First-principles data

Within ωB97M-V/SMD//B3LYP-D4 with 12 explicit outer waters, the dissociation of [Zn(NO₃)(H₂O)₅]⁺ into [Zn(NO₃)(OH)(H₂O)₃], H₂O and H⁺ in water (ligand, in any protonation state: nitrate) (remark: this method missed its lab check; the method's mean absolute error on like measurements is 1.6 log units) is found to have an ionisation constant pKa at 25 °C of 7.8 and a standard reaction free energy ΔG° at 25 °C of 44.4 kJ/mol.
the aqueous equilibrium [In(C10H12N2O8)(H2O)2]⁻ ⇌ [In(C10H12N2O8)(OH)]²⁻ + H2O + H⁺ (ligand, in any protonation state: ethylenediaminetetraacetate) was studied in ωB97M-V/SMD//B3LYP-D4 with 12 explicit outer waters (remark: this method missed its lab check; the method's mean absolute error on like measurements is 1.6 log units), where its ionisation constant pKa at 25 °C equals 7.0 and its standard reaction free energy ΔG° at 25 °C equals 39.9 kJ/mol.
Within ωB97M-V/SMD//B3LYP-D4 with 12 explicit outer waters, the aqueous equilibrium C6H5O7³⁻ ⇌ C6H4O7⁴⁻ + H⁺ (ligand, in any protonation state: citrate) (remark: the method's mean absolute error on like measurements is 1.1 log units) is found to have an ionisation constant pKa at 25 °C of 19.9 and a standard reaction free energy ΔG° at 25 °C of 113.5 kJ/mol.
H⁺ release from HCN forming CN⁻ in aqueous medium (ligand, in any protonation state: cyanide) was studied in r2SCAN-D4/SMD//B3LYP-D4 with 12 explicit outer waters (remark: the method's mean absolute error on like measurements is 2.0 log units), where its ionisation constant pKa at 25 °C equals 5.8.